First-principles data

Task: estimate the HSE result for zinc orthotitanate (#12).
Answer: computed band gap 3.95 eV
As measured, Zn2TiO4 (cubic inverse spinel, Fd-3m) has an optical gap of 3.56 eV (direct Tauc plot, phase assigned within multiphase powder, diffuse reflectance Tauc plot).

Task: estimate the r²SCAN result for Li₃BrICl (#9) (+0.75% biaxial strain in the (100) plane).
Answer: mean atomic volume 26.0 A^3/atom

Q: What does r²SCAN give for TaIr₂Cu (#139) (+0.8% biaxial strain in the (001) plane)?
A: The perpendicular strain ε_⊥ along the (001) normal is -1.107 %.

Task: estimate the PET-OMAD-S (machine-learned potential) result for yttrium(III) selenide (#70).
Answer: heat of formation -1.91 eV per atom